Computed values

Cs2TlInO4 [P2/m] by WC (remark: doubtful) => hole conductivity effective mass (directional harmonic mean) 1.105 m_0
Sr$_{2}$Ca$_{4}$TeS$_{5}$ [C2, #5] by rev-vdW-DF2 => hole conductivity effective mass (directional harmonic mean) 0.511 m_0
BeZn$_{3}$Te$_{3}$S [Cm, #8] by BLYP => hole conductivity effective mass (directional harmonic mean) 0.270 m_0
ordered Rb$_{0.5}$Cs$_{0.25}$K$_{0.25}$AgTe [C2/m, #12] by PBEsol => hole conductivity effective mass (directional harmonic mean) 0.116 m_0, Voigt–Reuss–Hill shear modulus 15.04 GPa, Young's modulus E in the Hill approximation 38.04 GPa, largest normal-mode wavenumber at the simulation cell's Brillouin-zone center 153.4 cm-1, alloy formation enthalpy from the P$\bar{3}$m1 parent compounds RbKAg$_{2}$Te$_{2}$ and RbCsAg$_{2}$Te$_{2}$ 6.693 meV/atom, ν (Hill average) 0.265
CsAlH$_{2}$ [Cmcm, #63] by WC => hole conductivity effective mass (directional harmonic mean) 0.297 m_0
Ba$_{2}$Ca$_{2}$As$_{2}$O [I4/mmm, #139] by PBEsol => hole conductivity effective mass (directional harmonic mean) 0.200 m_0, Voigt–Reuss–Hill shear modulus 32.82 GPa, Young's modulus E in the Hill approximation 80.70 GPa, elastic stiffness coefficient c$_{11}$ 105.6 GPa, elastic stiffness coefficient c$_{12}$ 32.39 GPa
Al3PAs2 [I-4m2] by r2SCAN => hole conductivity effective mass (directional harmonic mean) 0.299 m_0
Li$_{2}$TeI$_{6}$ [P$\bar{3}$1m, #162] by optB88-vdW => hole conductivity effective mass (directional harmonic mean) 0.967 m_0
InAl4As4Sb [R3m] by LDA => hole conductivity effective mass (directional harmonic mean) 0.224 m_0
Ba$_{2}$SrIn$_{2}$As$_{3}$P [Cm, #8] by r2SCAN => hole conductivity effective mass (directional harmonic mean) 0.573 m_0, largest normal-mode wavenumber at the simulation cell's Brillouin-zone center 245.8 cm-1, alloy formation enthalpy from the C2/m parent compounds Ba$_{2}$SrIn$_{2}$As$_{4}$ and Ba$_{2}$SrIn$_{2}$P$_{4}$ 5.711 meV/atom
ScAgSe$_{2}$ [C2/m, #12] by r2SCAN => hole conductivity effective mass (directional harmonic mean) 0.336 m_0, largest normal-mode wavenumber at the simulation cell's Brillouin-zone center 263.8 cm-1
half-Heusler ZrRhBi by LDA (VWN) => hole conductivity effective mass (directional harmonic mean) 0.349 m_0
SrPbSO$_{6}$ [P312, #149] by optB86b-vdW => hole conductivity effective mass (directional harmonic mean) 4.302 m_0
BeCd3SeTe3 [P3m1] by TASK => hole conductivity effective mass (directional harmonic mean) 0.390 m_0
SrThF$_{6}$ [Fm$\bar{3}$m, #225] by r²SCAN+D3(BJ) (remark: doubtful) => hole conductivity effective mass (directional harmonic mean) 1.905 m_0
RbCsY2Se4 [P-6m2] by LDA => hole conductivity effective mass (directional harmonic mean) 0.532 m_0